Calculated properties

At the AM05 level, B<sub>2</sub>FeMn (Amm2) shows an electronic density of states near the Fermi level (within about 0.2 eV) of 0.601 states/eV per atom, an average band velocity magnitude at E<sub>F</sub> of 2.781 10⁵ m/s, a spin polarization near the Fermi level of -27.81 % and a maximum local spin moment of 1.610 μB.
At the PBEsol level, Au<sub>2</sub>Hf (I4/mmm) shows an electronic density of states near the Fermi level (within about 0.2 eV) of 0.482 states/eV per atom and an average band velocity magnitude at E<sub>F</sub> of 3.018 10⁵ m/s.
According to PBEsol, Sn2Si3C4Ge (R3m) (at 3 GPa) has an electronic density of states near the Fermi level (within about 0.2 eV) of 0.128 states/eV per atom.
At the mBEEF level, CNVZr (I4<sub>1</sub>md) shows an electronic density of states near the Fermi level (within about 0.2 eV) of 0.561 states/eV per atom.
According to TM, α-Ti (P63/mmc) has an electronic density of states near the Fermi level (within about 0.2 eV) of 1.036 states/eV per atom and an average band velocity magnitude at E<sub>F</sub> of 2.863 10⁵ m/s.
At the HSE06 level, SiTiZn<sub>2</sub> (P4/mmm) ((001) biaxial strain, ε = +2%) shows an electronic density of states near the Fermi level (within about 0.2 eV) of 0.211 states/eV per atom, an average band velocity magnitude at E<sub>F</sub> of 8.446 10⁵ m/s, an E<sub>strain</sub> of 9.878 meV/atom and a ⟨σ<sub>∥</sub>⟩ (tension positive) of 5.287 GPa.
According to r2SCAN, Ag<sub>2</sub>AlSr (R3m) has an electronic density of states near the Fermi level (within about 0.2 eV) of 0.483 states/eV per atom, an average band velocity magnitude at E<sub>F</sub> of 7.016 10⁵ m/s, a polarization-averaged intraband plasma energy of 5.665 eV, a basal-plane Drude plasma energy ħω_p of 6.749 eV, a c-axis Drude plasma frequency of 2.278 eV and a ⟨ρλ⟩ (orientational average) of 13.32 10⁻¹⁶ Ω m².
At the AM05+SOC level, PdNi2Tl (P4/mmm) shows an electronic density of states near the Fermi level (within about 0.2 eV) of 1.148 states/eV per atom, a maximum local spin moment of 0.312 μB and a highest atom-resolved orbital moment m<sub>L</sub> in absolute value of 0.033 μB.
According to SG4, GeNi<sub>2</sub>PdPtSi (P4mm) (uniaxial strain ε = -1.6% along [110]) has an electronic density of states near the Fermi level (within about 0.2 eV) of 0.182 states/eV per atom, an E<sub>strain</sub> of 2.752 meV/atom and a uniaxial stress (tension positive) of -4.301 GPa.
At the PBEsol level, Sc2CdGa (Fm-3m) (on the lattice of Sc2ZnGa) shows an electronic density of states near the Fermi level (within about 0.2 eV) of 0.789 states/eV per atom and an average band velocity magnitude at E<sub>F</sub> of 2.497 10⁵ m/s.
According to PBEsol, AuGaNi<sub>2</sub> (P4/mmm) ((001) biaxial strain, ε = -1.2%) has an electronic density of states near the Fermi level (within about 0.2 eV) of 0.485 states/eV per atom, an average band velocity magnitude at E<sub>F</sub> of 1.986 10⁵ m/s, an E<sub>strain</sub> of 2.331 meV/atom and a ⟨σ<sub>∥</sub>⟩ (tension positive) of -2.442 GPa.
According to HSE06, ordered VSi<sub>0.75</sub>Ge<sub>0.25</sub> (R3) has an electronic density of states near the Fermi level (within about 0.2 eV) of 0.308 states/eV per atom.
According to r2SCAN, C<sub>2</sub>MoZr (R3m) has an electronic density of states near the Fermi level (within about 0.2 eV) of 0.662 states/eV per atom.
According to SOGGA11, ordered Mg<sub>1.5</sub>Cd<sub>0.5</sub>Cu (P4/mmm) has an electronic density of states near the Fermi level (within about 0.2 eV) of 0.305 states/eV per atom.
At the r2SCAN level, AlMoNi<sub>2</sub> (P4/mmm) shows an electronic density of states near the Fermi level (within about 0.2 eV) of 0.827 states/eV per atom, a polarization-averaged intraband plasma energy of 5.766 eV, a basal-plane Drude plasma energy ħω_p of 6.234 eV, a c-axis Drude plasma frequency of 4.692 eV, a ⟨ρλ⟩ (orientational average) of 6.930 10⁻¹⁶ Ω m² and a ρλ figure of merit for basal-plane transport of 5.900 10⁻¹⁶ Ω m².
According to HSEsol+SOC, Mo<sub>2</sub>RhV<sub>3</sub> (P4/mmm) (lattice parameters set to Ta<sub>3</sub>Mo<sub>2</sub>Rh values) has an electronic density of states near the Fermi level (within about 0.2 eV) of 0.514 states/eV per atom.
According to AM05, AgCaCuSi<sub>2</sub> (I-4m2) has an electronic density of states near the Fermi level (within about 0.2 eV) of 0.282 states/eV per atom, a modulus of rigidity (Hill average) of 51.20 GPa, a Young's modulus (Voigt–Reuss–Hill average) of 130.3 GPa, an elastic stiffness constant C<sub>11</sub> of 161.7 GPa, an elastic stiffness constant C<sub>12</sub> of 39.34 GPa and an elastic stiffness constant C<sub>13</sub> of 71.82 GPa.
According to mTASK, Tl2Ga2AlAs5 (R3m) (on the lattice of Tl2Ga2AlSb5) has an electronic density of states near the Fermi level (within about 0.2 eV) of 0.048 states/eV per atom.
According to LDA, GaSi (Amm2) has an electronic density of states near the Fermi level (within about 0.2 eV) of 0.417 states/eV per atom.
According to SG4, ThCr2Si2-type SrCo2Si2 (I4/mmm) has an electronic density of states near the Fermi level (within about 0.2 eV) of 0.453 states/eV per atom.
According to BLYP, PdPtSi (F-43m) has an electronic density of states near the Fermi level (within about 0.2 eV) of 0.499 states/eV per atom and an average band velocity magnitude at E<sub>F</sub> of 6.379 10⁵ m/s.
According to PBEsol, LaSi<sub>3</sub>Zr (P6<sub>3</sub>/mmc) (lattice parameters set to LaTaSi<sub>3</sub> values) has an electronic density of states near the Fermi level (within about 0.2 eV) of 0.258 states/eV per atom.
At the r2SCAN level, Ca2FeCo3Si2P2 (C2) (+2.4% biaxial strain in the (001) plane) shows an electronic density of states near the Fermi level (within about 0.2 eV) of 0.438 states/eV per atom, an E<sub>strain</sub> of 12.36 meV/atom and a ⟨σ<sub>∥</sub>⟩ (tension positive) of 5.373 GPa.
According to PBEsol, HgNb<sub>3</sub> (Pm-3n) has an electronic density of states near the Fermi level (within about 0.2 eV) of 1.560 states/eV per atom, a modulus of rigidity (Hill average) of 42.17 GPa, a Young's modulus (Voigt–Reuss–Hill average) of 117.3 GPa, an elastic stiffness constant C<sub>11</sub> of 308.6 GPa, an elastic stiffness constant C<sub>12</sub> of 114.8 GPa and an elastic stiffness constant C<sub>44</sub> of 22.29 GPa.